ScAl2N3 (P-6m2, no. 187), neutral Al vacancy (VAl) (site 3 of 3), 48-atom cell, chemical potentials of the pure elements by DFT (LDA) (remark: doubtful) => ΔEf 8.01 eV
Mo2Ru4CuAl (R-3m) by SevenNet-l3i5 (machine-learned potential) => volume per atom 14.2 Å3/atom